Simulation summary

* Cu5Sn in R32: PET-OMat-S (machine-learned potential) E_form 0.0 eV atom⁻¹
* Nb₃Co in Pm-3n: MACE-MPA-0 (machine-learned potential) vL (polycrystal) 5.859 km s⁻¹, shear sound speed (polycrystalline) 2.802 km s⁻¹, Debye temperature derived from elastic moduli 370.5 K
* Rb₂MgI₄ in I4/mmm: PBEsol stiffness matrix element C33 27.03 GPa, stiffness matrix element C44 2.66 GPa, Poisson's ratio νH in the Hill approximation 0.329, vL (polycrystal) 2.329 km s⁻¹, shear sound speed (polycrystalline) 1.175 km s⁻¹, Debye temperature derived from elastic moduli 112.4 K
* InHBr in Immm: HISS calculated direct gap Eg,dir 2.301 eV